Calculated properties

gaseous C2Cl4 (name: tetrachloroethylene) was studied in ωB97X-D3(BJ), where its C-Cl bond distance equals 1.708 Å and its C–C interatomic distance equals 1.334 Å.